DFT results

compound  space group  system  functional  remark  single-atom (Einstein) wavenumber (stiffest axis, with all other atoms held) [cm-1]  single-atom (Einstein) wavenumber (middle axis, with all other atoms held) [cm-1]  single-atom (Einstein) wavenumber (softest axis, with all other atoms held) [cm-1]
4H-carborundum  -  S_C–O_C pair, 4H polytype, charge +2, C1 symmetry, atom: the defect's O, with 3 Si as neighbours  r2SCAN  -  619  451  340
beta-Si3N4  P63/m  O on N's site next to a vacancy of Si, charge -3, Cs symmetry, atom: the defect's O, with 2 Si as neighbours  r2SCAN  further local modes may be missing  925  522  344
monoclinic hafnium(IV) oxide  P2_1/c, monoclinic  H_i–S_O pair, charge -1, at a 3-fold site of O, C1 symmetry, atom: the defect's H, with 2 Hf and 2 O as neighbours  r2SCAN  -  1602  1192  904